| crystal | system | functional | remark | change in adsorption energy from the clean surface (positive if weaker) [eV] |
|---|---|---|---|---|
| NH3 adsorbed on Rh(211) precovered with 1.7 hfac per nm² | 1.78 nm² cell, hfac: hexafluoroacetylacetonate | RPBE//rev-vdW-DF2 | the same calculation in rev-vdW-DF2 missed its lab check on clean surfaces; the layer has a lower arrangement that the search missed; the search may have missed a lower arrangement of the layer; the clean surface's cell may differ in width | -0.32 |
| HCOOH adsorbed on Ir(111) precovered with 1.9 (EtCp) per nm² | 1.61 nm² cell | r²SCAN+rVV10//rev-vdW-DF2 | the same calculation in rev-vdW-DF2 missed its lab check on clean surfaces; the clean surface's cell may differ in width; it binds differently on the clean surface | 0.26 |
| CH3O on (CH3)3CN/Mo(110) at a precoverage of 2.9 (CH3)3CN/nm² | slab cell with a surface area of 1.75 nm² | RPBE//rev-vdW-DF2 | the same calculation in rev-vdW-DF2 missed its lab check on clean surfaces; the clean surface's cell may differ in width | 0.75 |
| WOF4 on Si-terminated tetragonal WSi2(112) with 7.2 preadsorbed H atoms per nm² | slab cell with a surface area of 1.24 nm² | RPBE//rev-vdW-DF2 | the same calculation in rev-vdW-DF2 missed its lab check on clean surfaces; it binds differently on the clean surface | 0.08 |
| SiHCl2 adsorbed on Si-terminated tetragonal MoSi2(112) precovered with 3.6 (Cp) per nm² | 1.65 nm² cell | optB88-vdW//rev-vdW-DF2 | the same calculation in rev-vdW-DF2 missed its lab check on clean surfaces; the layer rearranges into a higher form than its reference, and a lower one may exist; an adsorbed state may be short-lived; the search may have missed a lower arrangement of the layer; the clean surface's cell may differ in width | 0.99 |
| Rh(CH2CHCH2)(CO)2/RhSi(011) (MnP-type, b < a < c setting, Si-terminated) with 7.6 I/nm² preadsorbed | slab cell with a surface area of 1.58 nm² | optB88-vdW//rev-vdW-DF2 | the same calculation in rev-vdW-DF2 missed its lab check on clean surfaces; an adsorbed state may be short-lived; it binds differently on the clean surface | 1.97 |
| AlH(CH3)2 on Al/Sc-terminated Al3Sc(111) with 2.5 Me-amd nm⁻² preadsorbed | 2.03 nm² cell, Me-amd: N,N'-dimethylacetamidinate | rev-vdW-DF2 | this method missed its lab check on clean surfaces; an adsorbed state may be short-lived; the clean surface's cell may differ in width | 0.00 |
| adsorbed AlI3 on the Al-terminated (110) surface of Al3Ti at a preadsorbed Al coverage of 17.1 atoms nm⁻² | slab cell with a surface area of 1.4 nm² | optB88-vdW//rev-vdW-DF2 | the same calculation in rev-vdW-DF2 missed its lab check on clean surfaces; the surface itself rearranges; an adsorbed state may be short-lived; it may split as it lands | 0.71 |
| SiH3 adsorbed on silicon-terminated IrSi(011) (lattice axes b < a < c) with a precoverage of 7.6 Si per nm² | slab cell with a surface area of 1.57 nm² | RPBE//rev-vdW-DF2 | the same calculation in rev-vdW-DF2 missed its lab check on clean surfaces; an adsorbed state may be short-lived | 0.56 |
| adsorbed CHOH on Ru(0001) with preadsorbed O at 5.9 atoms/nm² | slab cell with a surface area of 1.02 nm² | RPBE//rev-vdW-DF2 | the same calculation in rev-vdW-DF2 missed its lab check on clean surfaces; an adsorbed state may be short-lived | 0.11 |
| Co(CO)4 adsorbed on (110)-oriented, Al/Co-terminated CoAl after predeposition of 14.3 Al atoms per nm² | slab cell with a surface area of 0.91 nm² | optB88-vdW//rev-vdW-DF2 | the same calculation in rev-vdW-DF2 missed its lab check on clean surfaces; an adsorbed state may be short-lived; it may split as it lands; the clean surface was searched harder than the layer | 1.21 |
| SiH3SiH2SiH2 adsorbed on CsCl-type RuSi(110), Ru/Si termination, O precoverage 12.3 nm⁻² | slab cell with a surface area of 0.97 nm² | optB88-vdW//rev-vdW-DF2 | the same calculation in rev-vdW-DF2 missed its lab check on clean surfaces; the surface itself rearranges; the layer rearranges into a lower form than its reference; an adsorbate has partly split; the search may have missed a lower arrangement of the layer; may include a further rebuilding of the surface | 2.75 |
| SiH3SiH2 adsorbed on Si-terminated Mo3Si(110) precovered with 17.7 F per nm² | slab cell with a surface area of 1.35 nm² | r²SCAN+rVV10//rev-vdW-DF2 | the same calculation in rev-vdW-DF2 missed its lab check on clean surfaces; the surface itself rearranges; the layer rearranges into a higher form than its reference, and a lower one may exist; an adsorbed state may be short-lived; an adsorbate has partly split | 3.70 |
| adsorbed SiH3SiH2SiH2 on the Si-terminated (10-12) surface of TaSi2 at a preadsorbed Si coverage of 11.8 atoms nm⁻² | slab cell with a surface area of 1.53 nm² | r²SCAN+rVV10//rev-vdW-DF2 | the same calculation in rev-vdW-DF2 missed its lab check on clean surfaces; an adsorbed state may be short-lived | 0.57 |
| SiH2I on nickel-terminated δ-Ni2Si(100) (axes b < a < c) with a pre-existing silicon coverage of 13.4 atoms per nm² | slab cell with a surface area of 1.05 nm² | r²SCAN+rVV10//rev-vdW-DF2 | the same calculation in rev-vdW-DF2 missed its lab check on clean surfaces; the surface itself rearranges; a pose with a barely broken bond is lower; an adsorbed state may be short-lived | 1.21 |
| adsorbed TaBr5 on the aluminum-terminated (110) surface of Al3Ta already bearing 7.2 CH3 per square nanometer | slab cell with a surface area of 1.4 nm² | optB88-vdW//rev-vdW-DF2 | the same calculation in rev-vdW-DF2 missed its lab check on clean surfaces; an adsorbed state may be short-lived; the layer has a lower arrangement that the search missed; it binds differently on the clean surface | 1.71 |
| AlCl3 on I-precovered (6.6 nm⁻²) Al-terminated γ-TiAl(110) | slab cell with a surface area of 1.37 nm² | optB88-vdW//rev-vdW-DF2 | the same calculation in rev-vdW-DF2 missed its lab check on clean surfaces; the surface itself rearranges; may include a further rebuilding of the surface; it binds differently on the clean surface | 1.09 |
| SiHCl2 on dmap-precovered Ni/Si-terminated NiSi(111) (1.9 dmap/nm²) | 1.54 nm² cell, dmap: 1-dimethylamino-2-propoxide | rev-vdW-DF2 | this method missed its lab check on clean surfaces; the layer has a lower arrangement that the search missed; the clean surface's cell may differ in width | -0.14 |
| adsorbed Si3H8 on the silicon-terminated (10-12) surface of NbSi2 already bearing 7.8 CH3O per square nanometer | slab cell with a surface area of 1.53 nm² | RPBE//rev-vdW-DF2 | the same calculation in rev-vdW-DF2 missed its lab check on clean surfaces; the surface itself rearranges; an adsorbed state may be short-lived; it may split as it lands; it binds differently on the clean surface | 0.37 |
| SiH3CH3(ads) on (Co,Si)-terminated CoSi(100) with Cl preadsorbed at 8.5 nm⁻² | slab cell with a surface area of 1.17 nm² | r²SCAN+rVV10//rev-vdW-DF2 | the same calculation in rev-vdW-DF2 missed its lab check on clean surfaces; the surface itself rearranges; it may split as it lands; the slab's lower magnetic state isn't used; it binds differently on the clean surface | 1.20 |
| Si3H8 adsorbed on Si-terminated C54-TiSi2(111) precovered with 1.7 C6H6 per nm² | 1.82 nm² cell | r²SCAN+rVV10//rev-vdW-DF2 | the same calculation in rev-vdW-DF2 missed its lab check on clean surfaces; a pose with a barely broken bond is lower; an adsorbed state may be short-lived; it may split as it lands; the clean surface's cell may differ in width; it binds differently on the clean surface | 0.27 |
| AlI3(ads) on (Al,Rh)-terminated RhAl(110) with I preadsorbed at 4.9 nm⁻² | slab cell with a surface area of 1.01 nm² | RPBE//rev-vdW-DF2 | the same calculation in rev-vdW-DF2 missed its lab check on clean surfaces; an adsorbed state may be short-lived; it may split as it lands; the clean surface was searched harder than the layer | 2.98 |
| Cu(P(CH3)3)Cp adsorbed on Al-terminated θ-CuAl2(001) precovered with 3.3 (Cp) per nm² | 1.83 nm² cell | optB88-vdW//rev-vdW-DF2 | the same calculation in rev-vdW-DF2 missed its lab check on clean surfaces; the search may have missed a lower arrangement of the layer; it binds differently on the clean surface | 0.94 |
| SiCl4 adsorbate on the Si-terminated (011) surface of PtSi (axis setting b < a < c) precovered with 17.7 Pt atoms per nm² | slab cell with a surface area of 1.58 nm² | r²SCAN+rVV10//rev-vdW-DF2 | the same calculation in rev-vdW-DF2 missed its lab check on clean surfaces; it binds differently on the clean surface | -0.39 |